[rev-vdW-DF2] the reaction Ir(acac)(CO)2* → Ir(CH3C(O)CHC(CH2)O)(CO)2* + H* on Si-terminated IrSi(011) (axes b < a < c), acac: acetylacetonate: r(C···H) of the scissile bond in the transition structure = 1.53 angstrom, imaginary frequency of the transition state (magnitude, rigid slab) = 733 cm^-1, net Bader charge on the adsorbate in the activated complex = -1.86 e, change in forward activation energy on including zero-point energy = -0.14 eV
[ωB97M-V//r²SCAN+rVV10] RuCp2 adsorbed on β-Si3N4(0001) with 6.0 OH and 6.0 NH per nm², molecular adsorption, coverage 0.67 nm⁻² (remark: not checked against measurements; the surface is metastable, as it has a lower form): E_ads (negative for stable adsorption) = -0.69 eV